Calculations on rock salt GaN with Ca on 8.33% of the cation sites and Si on 8.33% of the cation sites (stress-free, one quasi-random Ga40Ca4Si4N48 cell) with r2SCAN+rVV10 (remark: this method missed its lab check) yield an E − Ewz of 711.8 meV per formula unit.
Calculations on zinc blende GaN with In on 16.7% of the cation sites (stress-free, one quasi-random Ga40In8N48 cell) with DFT (LDA) (remark: not checked against measurements) yield an E − Ewz of 11.6 meV per formula unit.
With r2SCAN+rVV10, we obtain for cubic rocksalt (B1) AlN with zinc and tantalum substituting 4.17% and 2.08% of the cations, respectively (zero stress, one Al45Zn2TaN48 special quasirandom structure (SQS)) (remark: this method missed its lab check) an E − Ewz of 309.8 meV per formula unit.
With DFT (LDA), we obtain for AlN:Ca,O (layered hexagonal, planarity enforced, Ca = 8.33% of cations, O = 8.33% of anions) (zero stress, one Al44Ca4N44O4 special quasirandom structure (SQS)) (remark: not checked against measurements) an E − Ewz of 165.8 meV per formula unit.
Calculations on layered hexagonal (held flat) ZnO with uncompensated vacancies on 2.08% of the O sites (stress-free, Zn48O47 cell) with DFT-PBEsol (remark: not checked against measurements) yield an E − Ewz of 122.7 meV per formula unit.
Calculations on rs-Al0.75Sc0.25N with 4.17 cation% In (zero stress, one Al34Sc12In2N48 special quasirandom structure (SQS)) with HSE06 on r2SCAN+rVV10 geometries (remark: the same calculation in r2SCAN+rVV10 missed its lab check) yield an E − Ewz of 206.6 meV per formula unit.
With HSE06 on r2SCAN+rVV10 geometries, we obtain for rock salt AlN with Mg on 12.5% of the cation sites and Zr on 12.5% of the cation sites (stress-free, one quasi-random Al36Mg6Zr6N48 cell) (remark: the same calculation in r2SCAN+rVV10 missed its lab check) an E − Ewz of 168.2 meV per formula unit.
With HSE06 on r2SCAN+rVV10 geometries, we obtain for strontium-doped zinc blende ZnO, 25 at.% on the cation sublattice (zero stress, one Zn36Sr12O48 special quasirandom structure (SQS)) (remark: not checked against measurements) an E − Ewz of 52.3 meV per formula unit.
Calculations on lutetium-doped zinc blende AlN, 33.3 at.% on the cation sublattice (zero stress, one Al32Lu16N48 special quasirandom structure (SQS)) with DFT (LDA) (remark: not checked against measurements) yield an E − Ewz of 94.5 meV per formula unit.
Calculations on rs-AlN with 4.17 cation% Yb (zero stress, one Al46Yb2N48 special quasirandom structure (SQS)) with DFT-PBEsol (remark: the same calculation in r2SCAN+rVV10 missed its lab check) yield an E − Ewz of 222.9 meV per formula unit.
With DFT (LDA), we obtain for yttrium-doped zinc blende Al0.67Sc0.33N, 4.17 at.% on the cation sublattice (zero stress, one Al30Sc16Y2N48 special quasirandom structure (SQS)) (remark: not checked against measurements) an E − Ewz of 124.3 meV per formula unit.
Calculations on rock salt GaN with Mg on 4.17% of the cation sites and O on 4.17% of the anion sites (stress-free, one quasi-random Ga46Mg2N46O2 cell) with r2SCAN+rVV10 (remark: this method missed its lab check) yield an E − Ewz of 811.1 meV per formula unit.
With DFT-PBEsol, we obtain for Ge-doped rocksalt GaN with Ge on 6.25% of cation sites and charge-compensating cation vacancies on 2.08% (zero stress, one Ga44Ge3N48 special quasirandom structure (SQS)) (remark: the same calculation in r2SCAN+rVV10 missed its lab check) an E − Ewz of 788.4 meV per formula unit.
With r2SCAN+rVV10, we obtain for boron-doped zinc blende GaN, 16.7 at.% on the cation sublattice (zero stress, one Ga40B8N48 special quasirandom structure (SQS)) (remark: not checked against measurements) an E − Ewz of 11.3 meV per formula unit.
With DFT (LDA), we obtain for cubic rock salt GaN:O (O on 6.25% of anion sites) with compensating cation vacancies on 2.08% of cation sites (Ga47N45O3 cell at its equilibrium lattice parameters) (remark: the same calculation in r2SCAN+rVV10 missed its lab check) an E − Ewz of 817.1 meV per formula unit.
Calculations on scandium-doped zinc blende AlN, 16.7 at.% on the cation sublattice (zero stress, one Al40Sc8N48 special quasirandom structure (SQS)) with r2SCAN+rVV10 (remark: not checked against measurements) yield an E − Ewz of 76.1 meV per formula unit.